Crystal, Space group, Functional, Result
C17H16OS, P-1, r2SCAN+rVV10, quadrupole coupling size (S) 44.7 MHz; highest NQR line (S) 23.5 MHz
SrNbO3, Pnma, HSE06, theoretical band gap 0.00 eV
CuYRaSe3, Cmcm, r2SCAN+rVV10, mean electron mass 0.54 electron masses
Ni2CaO4, P-1, r2SCAN+U shifted to the HSE06 gap, refractive index at long wavelengths 2.24; electronic permittivity 5.02; refractive index at 589 nm 2.39; birefringence at long wavelengths 0.439; birefringence at 589 nm 0.530; onset of direct absorption at 1 per μm 2.71 eV
Ag3K2CsP2, R-3m, HSE06, theoretical band gap 1.61 eV
Y3VO5(OH)3, P21/m, r2SCAN+U, bulk modulus 124 GPa
BiRhSb, P21/c, r2SCAN, nearest neighbours (Rh–Sb) 2.60 Å; nearest neighbours (Rh–Bi) 2.77 Å
Na3Sc2MoO6, C2/m, r2SCAN+U, energy of formation -2.79 eV per atom
Cr2Al4Mn3O12, C2/m, r2SCAN+U shifted to the HSE06 gap, refractive index at long wavelengths 1.89; electronic permittivity 3.57; refractive index at 589 nm 1.92; birefringence at long wavelengths 0.044; birefringence at 589 nm 0.048; Abbe number 38
Al8Ga2V, C2/m, r2SCAN, volume 15.7 Å³ per atom
CrCuKF6, P21/c, r2SCAN+U, elastic constant (C11) 120 GPa; elastic constant (C12) 28.5 GPa; elastic constant (C13) 22.7 GPa; elastic constant (C22) 77.9 GPa; elastic constant (C23) 26.2 GPa; elastic constant (C33) 91.9 GPa
Fe3Ni4, I4/mmm, r2SCAN, states at the Fermi level per eV per atom of its element (Fe 3d) 0.28; states at the Fermi level per eV per atom of its element (Ni 3d) 0.91
ZrTi12Sn3, Pmmm, r2SCAN, states at Fermi level with spin-orbit coupling 0.98 per eV per atom
C20H16Cl2O4, P-1, r2SCAN+rVV10, mean Bader charge (C) 0.20 e; mean Bader charge (H) 0.08 e; mean Bader charge (O) -1.19 e; mean Bader charge (Cl) -0.27 e
AuPt3Pd8, P-1, r2SCAN, volume 15.2 Å³ per atom
GeF2, P212121, r2SCAN+rVV10, mean Bader basin volume (Ge) 17.4 Å³; mean Bader basin volume (F) 14.2 Å³